Computed values

rhombohedral silver gallium selenide in R3̄m, lattice fixed to that of AgAlSe₂
functional: SCAN
calculated band gap: 0.33 eV
measured: unstrained AgGaSe2 (I-42d): band gap 1.83 eV

cubic Ni₂PbO₄ in Fd3̄m
functional: WC
calculated band gap: 0.00 eV

cubic Hf₄Ir₄Bi₃Sb in P4̄3m
functional: r²SCAN
density: 14.22 g/cm³
mean distance to the nearest neighbour: 2.752 Å
lattice constant a: 6.387 Å
mean distance from Sb to its 4 nearest neighbours: 2.725 Å
mean distance from Bi to its 4 nearest neighbours: 2.779 Å

monoclinic La₆Ge₂SeS₃ in C2
functional: GGA-PBEsol
bulk modulus: 74 GPa

monoclinic Ba₂C₂Te in C2/m
functional: rev-vdW-DF2
volume: 30.6 Å³/atom

tetragonal MoPt₂Cu in P4/mmm
functional: AM05
density of states within about 0.2 eV of the Fermi level: 0.529 states/eV per atom
mean Fermi velocity: 5.322 10⁵ m/s

monoclinic KNaYScTe₄ in P2/m
functional: PET-MAD-S 1.6+D3(BJ) (machine-learned potential)
volume: 31.7 Å³/atom

cubic ScZrRuIr in F4̄3m
functional: MACE-MPA-0 (machine-learned potential)
volume: 17.3 Å³/atom

tetragonal MgSn₂S₂Se in I4/mmm
functional: WC
remark: doubtful: it includes the strain energy of another functional's geometry
formation energy: -0.72 eV/atom

AuC2N3 in Cmcm, -2.4% biaxial strain in the (001) plane
functional: r²SCAN+rVV10
energy relative to the unstrained cell: 2.359 meV/atom
mean in-plane stress, positive in tension: -1.261 GPa

tetragonal Sc₃RuAg₂ in P4/mmm
functional: PET-OMat-S (machine-learned potential)
lowest optical phonon at the zone centre (negative if imaginary): 73.77 cm⁻¹

orthorhombic VMoSi₂ in Pmm2
functional: PET-OMAD-S (machine-learned potential)
remark: without LO-TO splitting
highest zone-center phonon frequency: 446 cm-1

trigonal AlSCl in P3m1, uniaxial [11̄00] strain of +1.5%
functional: HSE06+D3
lattice constant a: 3.661 Å
lattice constant c: 6.307 Å
density: 2.164 g/cm³
mean distance to the nearest neighbour: 2.151 Å
shortest distance from Cl to its first shell of neighbours: 2.076 Å
longest distance from Cl to its first shell of neighbours: 2.076 Å
measured: unstrained AlSCl (orthorhombic): density 1.87 g/cm³

rhombohedral BeHgZn₂S₄ in R3m
functional: PET-OMAD-S+D3(BJ) (machine-learned potential)
bulk modulus: 78 GPa

tetragonal cadmium gallate in P4̄2m, (001) in-plane biaxial strain of -1.2%
functional: mBEEF
energy relative to the unstrained cell: 2.073 meV/atom
mean in-plane stress, positive in tension: -1.193 GPa

orthorhombic Li₂GeSe₂Te in Imm2, (001) in-plane biaxial strain of -1.5%
functional: r²SCAN
static dielectric constant: 8.1